Calculated properties

According to GFN1-xTB (tight binding), hexagonal BP in P-6m2, no. 187 has a compression modulus of 76 GPa. When BP (F-43m) is measured, the bulk modulus is 173 GPa.

According to SevenNet-l3i5 (machine-learned potential), monoclinic Al5In in C2/m, no. 12 has a compression modulus of 59 GPa.

According to r2SCAN, trigonal AlGa2P2Sb in P3m1, no. 156 has a compression modulus of 74 GPa.

At the EAM (force field) level, FePtPd6 in P4/mmm shows a compression modulus of 201 GPa.

At the PET-MAD-S 1.6 (machine-learned potential) level, monoclinic Al4GaN6Sc in Cm, no. 8 shows a compression modulus of 187 GPa.

At the MACE-MPA-0 (machine-learned potential) level, trigonal AlGa2InSb4 in P3m1, no. 156 shows a compression modulus of 47 GPa.

At the PET-MAD-S 1.6 (machine-learned potential) level, cubic CaO3Ti in Pm-3m, no. 221 (keeping the SrTiO3 lattice) shows a compression modulus of 156 GPa. When CaO3Ti (perovskite, Pnma) is measured, the bulk modulus is 177 GPa (adiabatic aggregate value).

At the MACE-MPA-0 (machine-learned potential) level, tetragonal NiPtSi2Sm in I4mm, no. 107 shows a compression modulus of 116 GPa.